Calculated properties

PdP2 (space group C2/c) | HSE06 | theoretical band gap 1.02 eV; vs lab value: band gap = 0.65 eV
LaCoPoO6 (space group P312), (0001) plane strained biaxially by +1.5% | r2SCAN | lowest q = 0 optical phonon frequency ν_opt (minus sign if imaginary) 114.6 cm-1 | mean electronic dielectric constant ε_∞ 6.074 | polarization-averaged long-wavelength refractive index 2.465